{"compound": "Ba2RuH6", "space_group": "Fm-3m", "system": "electrons", "method": "HSE06 + spin-orbit coupling", "maximum S²σ/τ at 300 K [×10¹⁰ W/(m K² s)]": 32, "maximum S²σ/τ at 600 K [×10¹⁰ W/(m K² s)]": 57, "maximum S²σ/τ at 900 K [×10¹⁰ W/(m K² s)]": 75}
{"compound": "TlAgTeO3", "space_group": "Iba2", "method": "DFT (r2SCAN)", "NLO coefficient d_powder [pm/V]": 5.32, "max. d_SHG (all polarizations parallel) [pm/V]": 8.46, "Miller coefficient [pm/V]": 0.062}
{"compound": "SrAg2GeSeS3", "space_group": "P1", "system": "conduction electrons", "method": "r2SCAN + spin-orbit coupling", "remark": "The undoped crystal's own electrons and holes change the coefficient by 10 μV/K or more up to 10¹⁸ per cm³ at 900 K, and the second set's often at heavier doping and lower temperature too. Those values hang on the gap, and on giving electrons and holes the same relaxation time. r2SCAN usually makes a gap too narrow. HSE06 gives these bands a gap of 1.25 eV", "peak thermoelectric power factor per relaxation time at 300 K for a thermopower magnitude of 100 μV/K or more [×10¹⁰ W/(m K² s)]": 3.1, "peak thermoelectric power factor per relaxation time at 600 K for a thermopower magnitude of 100 μV/K or more [×10¹⁰ W/(m K² s)]": 13, "peak thermoelectric power factor per relaxation time at 900 K for a thermopower magnitude of 100 μV/K or more [×10¹⁰ W/(m K² s)]": 28}
{"compound": "Engel's salt (KMgH9C2O10)", "method": "DFT (r2SCAN)", "cell volume per atom [Å^3/atom]": 9.1}
{"compound": "MgCd2ZnTe4", "space_group": "I-4", "method": "r2SCAN and r2SCAN+rVV10", "highest infrared-active longitudinal optical mode frequency [cm⁻¹]": 273}
{"compound": "wadsleyite-type Zn2SiO4", "system": "at 600 K", "method": "DFT (r2SCAN)", "grain-interior phonon thermal conductivity parallel to a at 100 nm grain size [W/m·K]": 2.9, "phonon thermal conductivity in the b direction inside one 100 nm grain [W/m·K]": 2.6, "intragrain lattice thermal conductivity along c for a grain size of 100 nm [W/m·K]": 1.9}
{"compound": "Bi2Te2S", "space_group": "P21/m", "method": "HSE06 + spin-orbit coupling", "ratio of electrical conductivity to relaxation time along the highest-conductivity axis at 300 K without doping [×10¹⁸ per Ω m s]": 0.29, "ratio of electrical conductivity to relaxation time along the highest-conductivity axis at 600 K without doping [×10¹⁸ per Ω m s]": 4.4, "ratio of electrical conductivity to relaxation time along the highest-conductivity axis at 900 K without doping [×10¹⁸ per Ω m s]": 15, "undoped conductivity-to-relaxation-time ratio in the second most conductive principal direction at 300 K [×10¹⁸ per Ω m s]": 0.075, "undoped conductivity-to-relaxation-time ratio in the second most conductive principal direction at 600 K [×10¹⁸ per Ω m s]": 0.99, "undoped conductivity-to-relaxation-time ratio in the second most conductive principal direction at 900 K [×10¹⁸ per Ω m s]": 2.9}
{"compound": "Mg2ZnBN3", "space_group": "P63/mmc", "system": "at 300 K", "method": "DFT (r2SCAN)", "cubic anharmonic force as a percentage of the harmonic force at classical thermal displacements": 17, "four-phonon share of heat-carrying phonon scattering in per cent": 8, "percentage of lattice thermal conductivity from wave-like tunnelling": 1}
{"compound": "K2CuNbSe4", "space_group": "Fddd", "system": "holes", "method": "r2SCAN + spin-orbit coupling", "S (300 K, doping 1e+18 cm⁻³) [μV/K]": 657, "S (300 K, doping 1e+19 cm⁻³) [μV/K]": 458, "S (300 K, doping 1e+20 cm⁻³) [μV/K]": 262, "S (300 K, doping 1e+21 cm⁻³) [μV/K]": 96}
{"compound": "BaPb2BrF5", "space_group": "P4/nmm", "system": "at 300 K", "method": "DFT (r2SCAN)", "κL [W/m·K]": 0.94, "κ_lat without phonon-isotope scattering [W/m·K]": 0.95, "phonon thermal conductivity κph in grains of size 100 nm [W/m·K]": 0.87, "lattice component of thermal diffusivity [mm²/s]": 0.47, "ρc_v [MJ/(m³ K)]": 2.02, "heat-capacity-weighted mean anharmonic linewidth relative to frequency (%)": 7.2}
{"compound": "Li6WN4", "space_group": "P42/nmc", "method": "DFT (r2SCAN)", "vibrational contribution to the free energy at 50 K [meV/atom]": 82, "vibrational contribution to the free energy at 100 K [meV/atom]": 81, "vibrational contribution to the free energy at 200 K [meV/atom]": 76, "vibrational contribution to the free energy at 298 K [meV/atom]": 66, "vibrational contribution to the free energy at 600 K [meV/atom]": 0.0, "vibrational contribution to the free energy at 1000 K [meV/atom]": -142}
{"compound": "Ba7Bi(BO3)6", "space_group": "R-3", "method": "r2SCAN and HSE06", "highest infrared-active longitudinal optical mode frequency [cm⁻¹]": 1329}